{"formula": "orthorhombic ZrAgZnSn", "sg": "Pmmm", "case": "point defect Ge_Sn, site fraction 1/8", "xc": "BEEF-vdW", "density of electronic states g(E) within roughly 0.4 eV on either side of the Fermi level [states/eV per atom]": 0.369}
{"formula": "ScPdNiSi3", "sg": "C2/m", "xc": "DFT-PBEsol", "density of electronic states g(E) within roughly 0.4 eV on either side of the Fermi level [states/eV per atom]": 0.380}
{"formula": "orthorhombic Nb4Al3", "sg": "Cmmm", "xc": "DFT-HSE06", "density of electronic states g(E) within roughly 0.4 eV on either side of the Fermi level [states/eV per atom]": 0.617}
{"formula": "Sc6InS4", "sg": "P21/m", "case": "neutral In-on-S antisite (site 2 of 2), 44-atom cell", "xc": "DFT-PBEsol", "density of electronic states g(E) within roughly 0.4 eV on either side of the Fermi level [states/eV per atom]": 0.553}
{"formula": "SrLaNiO4", "sg": "Cmcm", "xc": "DFT-PBEsol", "remark": "doubtful: the average over energy may be far from the value at the Fermi level itself, and can even change the other way", "density of electronic states g(E) within roughly 0.4 eV on either side of the Fermi level [states/eV per atom]": 0.185}
{"formula": "rhombohedral TaNb4Ti2C7", "sg": "R-3m", "case": "point defect N_C (next to 6 Ti), dopant: N, 4.76%", "xc": "DFT-PBEsol", "density of electronic states g(E) within roughly 0.4 eV on either side of the Fermi level [states/eV per atom]": 0.325}
{"formula": "Ba2S", "sg": "P4/nmm", "xc": "BLYP", "density of electronic states g(E) within roughly 0.4 eV on either side of the Fermi level [states/eV per atom]": 0.836}
{"formula": "monoclinic Zr7TaC4N4", "sg": "Pm", "case": "point defect Hf_Zr (site 5 of 7), dopant: Hf, 7.14%", "xc": "DFT-PBEsol", "density of electronic states g(E) within roughly 0.4 eV on either side of the Fermi level [states/eV per atom]": 0.318}
{"formula": "rhombohedral Mg4ZrNb3N8", "sg": "R-3m", "case": "neutral point defect Vac_Mg (site 1 of 2), 32-site supercell", "xc": "DFT-PBEsol", "remark": "doubtful: the average over energy may be far from the value at the Fermi level itself, and can even change the other way", "density of electronic states g(E) within roughly 0.4 eV on either side of the Fermi level [states/eV per atom]": 0.236}
{"formula": "trigonal SrMnAsO6", "sg": "P312", "case": "neutral point defect O_i, 27-site supercell", "xc": "DFT-PBEsol", "remark": "doubtful: the cell isn't fully relaxed", "density of electronic states g(E) within roughly 0.4 eV on either side of the Fermi level [states/eV per atom]": 0.270, "spin polarization near the Fermi level [%]": 97.61, "cell spin magnetic moment [Bohr magnetons]": 6, "max. atomic spin moment ms [Bohr magnetons]": 2.056}
{"formula": "MnPdP", "sg": "P4/nmm", "xc": "TM", "density of electronic states g(E) within roughly 0.4 eV on either side of the Fermi level [states/eV per atom]": 0.454, "spin polarization near the Fermi level [%]": -45.40, "max. atomic spin moment ms [Bohr magnetons]": 2.000}
{"formula": "tetragonal Mg3Y4Ga", "sg": "P4/mmm", "case": "point defect In_Mg (next to 6 Mg and 8 Y), site fraction 1/12", "xc": "DFT-r2SCAN", "density of electronic states g(E) within roughly 0.4 eV on either side of the Fermi level [states/eV per atom]": 0.777}
{"formula": "tetragonal CaRh2P2", "sg": "I4/mmm", "xc": "LAK", "density of electronic states g(E) within roughly 0.4 eV on either side of the Fermi level [states/eV per atom]": 0.493}
{"formula": "tetragonal HfRh4Zn2Al", "sg": "P4/mmm", "case": "point defect Pt_Rh, site fraction 1/16", "xc": "DFT-PBEsol", "density of electronic states g(E) within roughly 0.4 eV on either side of the Fermi level [states/eV per atom]": 0.217}
{"formula": "monoclinic SrMgZn2Si2", "sg": "C2/m", "xc": "DFT-r2SCAN", "density of electronic states g(E) within roughly 0.4 eV on either side of the Fermi level [states/eV per atom]": 0.140}
{"formula": "monoclinic Hf3Ta4NbC8", "sg": "P2/m", "xc": "HISS", "density of electronic states g(E) within roughly 0.4 eV on either side of the Fermi level [states/eV per atom]": 0.213}